formula & symmetry & case & experiment & method & remark & computed electronic band gap [eV] \\
\hline
InAl5P2As4 & Cm & - & - & evGW@r²SCAN & - & 1.9 \\
SrAlGeH & P3m1 & +2% biaxial strain in the (10-10) plane, other dimensions held & - & HSE06@PBE & - & 1.1 \\
CaNiGe2 & Cmcm & - & - & PBEsol & - & 0.0 \\
GeGaPSe & P3m1 & - & - & HSE06+D3(BJ) & - & 0.8 \\
Hf$_2$NbS$_3$Te$_3$ & P3m1 & -2% biaxial strain in the (0001) plane & - & HSE06+D3(BJ) & - & 0.0 \\
LiOsBr6 & R-3m & at 1 GPa & - & GAM & doubtful: the gap is so narrow that the bands may be crossed or inverted & 0.1 \\
C$_6$Cl$_4$F$_8$N$_2$O$_6$ & P$\bar{1}$ & - & - & r²SCAN+D3(BJ) & - & 4.0 \\
ordered In$_{1.5}$Al$_{0.5}$NP & Pmm2 & - & - & HSE06 & - & 0.0 \\
Au$_2$AgIn$_2$Sn & R3m & -3.6% biaxial strain in the (0001) plane & - & mTASK & - & 0.0 \\
La$_2$Au$_6$Tl & P$\bar{3}$m1 & - & - & optB88-vdW & - & 0.0 \\
Pt2Pb3Se3Te2 & R-3m & - & - & PBEsol & - & 0.0 \\
15R-ZnS & R3m & +3% biaxial strain in the (0001) plane & unstrained ZnS (phase not stated): band gap 3.7 eV (bulk) & TPSS & - & 2.1 \\
CaLa$_2$HfO$_6$ & R$\bar{3}$ & - & - & r2SCAN & - & 5.0 \\
TaMoNiGa5 & Pmm2 & - & - & r2SCAN & - & 0.0 \\
Pb3STeSe & C2/m & -2.4% biaxial strain in the (100) plane & - & AM05 & - & 0.2 \\
PtPdGeSi & Pm & +2% uniaxial strain along [001] & - & AM05 & - & 0.0 \\
SnSiO4 & Cc & +4.5% shear strain between [001] and [010] & - & PBEsol & - & 3.0 \\
TiTa$_2$Mo & Immm & - & - & PBEsol & - & 0.0 \\
ordered Ga$_{0.625}$Al$_{0.375}$Se$_{0.625}$S$_{0.375}$ & P3m1 & +1.5% uniaxial strain along [1-100] & - & LDA & - & 1.1 \\
MoSSe & - & atomically thin sheet & - & HSE06@PBE & - & 2.0 \\
Ag$_2$CoSnS$_4$ & I$\bar{4}$ & +1% biaxial strain in the (001) plane & - & HSE06 & - & 2.0 \\
ordered Hf$_{0.5}$Zr$_{0.5}$N & P$\bar{6}$m2 & started as P-6m2 & - & LDA & - & 0.0 \\
chromium ditelluride & C2/m & spins up-up-down & - & HSE06 & - & 0.0 \\
xenon & Im$\bar{3}$m & - & Xe (solid): band gap 9.3 eV (solid, at zero pressure) & HSE06+D3 & - & 7.4 \\
Ru$_2$Hf$_2$C$_3$ & C2/m & +2.25% uniaxial strain along [001], other dimensions held & - & r2SCAN & - & 0.0 \\
Cu$_2$MgSnSTe$_3$ & Cm & - & - & HSE06 & - & 1.0 \\
Sc$_2$GeAt$_2$ & R$\bar{3}$m & -1% biaxial strain in the (0001) plane & - & HSE06+D3(BJ) & - & 0.4 \\
ordered Ga$_{0.75}$Al$_{0.25}$As$_{0.25}$Sb$_{0.75}$ & R3m & on the lattice of Ga3AlPSb3 & - & LDA & - & 0.0 \\
Nb2O5 & P-1 & at 4 GPa & Nb2O5 (U3O8 type) at ambient pressure: band gap 3.3 eV & AK13 & - & 3.2 \\
W$_5$Te$_8$ & C2/m & +1.5% uniaxial strain along [001] & - & r2SCAN & - & 0.0 \\
As2Te3 & R-3c & on the lattice of Sb2Te3 & unstrained As2Te3 (amorphous): optical gap 0.83 eV (298 K, Tauc gap) & r²SCAN+rVV10 & - & 0.4 \\
ordered PtSe$_{0.125}$S$_{0.875}$ & P1 & +1.6% uniaxial strain along [010], other dimensions held & - & HSE06 & - & 1.2 \\